DFT results

r2SCAN+rVV10 run on non-crystalline HfO2 with 6.7 surface OH groups per square nanometer, reaction O-H* + Hf(NMe2)4 → O-Hf(NMe2)3* + HNMe2 (Hf(NMe2)4 = tetrakis(dimethylamido)hafnium) at a full inhibitor layer of dichlorodimethylsilane (bound by SiMe2Cl2 + H* → SiC2H6Cl* + HCl; 3.3 per nm²), less one molecule per cell,, 1.19 nm² of surface per supercell (remark: one patch of a glass that a learned potential made) finished: Bader charge of the reacting O atom at the transition state = -1.32 e, Bader charge of the reacting H atom at the transition state = 0.56 e, Bader charge of the reacting Hf atom at the transition state = 2.47 e, Bader charge of the reacting N atom at the transition state = -1.25 e